DFT results

crystal	space group	case	theory	remark	result
ordered PtS<sub>1.5</sub>Se<sub>0.5</sub>	-	neutral S vacancy (site 1 of 3) in a sheet, 36-atom supercell	WC	doubtful	electron affinity χ 4.87 eV
ordered Ga<sub>0.2</sub>Al<sub>0.8</sub>N	Immm	-	PBEsol	-	cell volume per atom 8.5 Å3/atom
Hf<sub>2</sub>Zr<sub>2</sub>TaS<sub>10</sub>	P-3m1	neutral S vacancy (site 5 of 5), 45-atom host supercell, chemical potentials taken from the elemental phases	rVV10	-	energy of formation 4.09 eV
Zn3HgSSe3	Pm	-	PBEsol	-	bulk modulus B 63 GPa
GdTaO<sub>4</sub>	P2/c	Te dopant on a Ta site, 1-in-4 replacement	PBEsol+SOC	-	calculated largest gap near E<sub>F</sub> 1.589 eV; calculated ε(lowest unoccupied) − ε(highest occupied) 0.304 eV
Ti<sub>4</sub>CoCu<sub>3</sub> (100) surface	I4mm	film thickness 4.3 Å	LDA	-	electronic DOS in a window of about ±0.2 eV centered on the Fermi energy 1.013 states/eV per atom
Hf5NbFe4	P4/mmm	-	r2SCAN	-	electronic DOS in a window of about ±0.2 eV centered on the Fermi energy 0.380 states/eV per atom
NbIrB<sub>3</sub> (001) surface	Cmcm	film thickness 4.7 Å	r2SCAN	-	E<sub>vac</sub> − E<sub>F</sub> 5.13 eV
BaSr2In3	P4/mmm	(101) surface, 7.7 Å film	PBEsol	-	E<sub>vac</sub> − E<sub>F</sub> 2.98 eV
Ta<sub>2</sub>VRu<sub>5</sub>	Pbam	Ti dopant on a vanadium site, 1-in-4 replacement	HSE06	-	electronic DOS in a window of about ±0.4 eV centered on the Fermi energy 0.332 states/eV per atom
MgScNiCu	F-43m	neutral Mg-on-Cu antisite, 32-atom supercell	r2SCAN	-	average outward displacement of the defect's nearest neighbors 0.096 angstrom; maximum change in position of a host atom 0.113 angstrom
ordered InP<sub>0.875</sub>As<sub>0.125</sub>	Pmmm	neutral Li in an interstitial position, 32-atom supercell	HSE12s	-	electronic DOS in a window of about ±0.4 eV centered on the Fermi energy 0.331 states/eV per atom
SbS<sub>2</sub>	-	Bi dopant on a S site (next to 1 Sb) in a sheet, 1-in-20 replacement	r2SCAN	doubtful	VBM depth below vacuum 4.75 eV
ordered Zr<sub>0.5</sub>Ti<sub>0.5</sub>NiGe (11-20) surface	R3m	film thickness 4.0 Å	HSE06	-	electron affinity χ 3.45 eV
NbCo<sub>4</sub>Cu	F-43m	neutral Co-on-Nb antisite, 24-atom host supercell, chemical potentials taken from the elemental phases	PET-OMat-S (machine-learned potential)	-	energy of formation 1.85 eV
MgPb<sub>2</sub>SSe<sub>2</sub> (100) surface	Imm2	film thickness 4.1 Å	r2SCAN	-	VBM depth below vacuum 5.01 eV